Calculated properties

compound; space group; system; method; calculated band-gap energy [eV]
Li2RhGa; F-43m; +1.2% biaxial strain in the (001) plane; HSE; 0.00